DFT results

| Formula | Space group | Theory | Spectral width of the indefinite-permittivity range [eV] | Average interband ε₂ between 800 and 2500 nm |
|---|---|---|---|---|
| Cu₈In₃Sn | P3m1, trigonal | DFT (r2SCAN) | 0.00 | 55 |